Computed values

crystal	symmetry	system	method	calculated E_gap [eV]
RhAl₂	P6̄2m	(101̄0) surface, t_film = 18.4 Å	hybrid DFT (HSE06)	0.00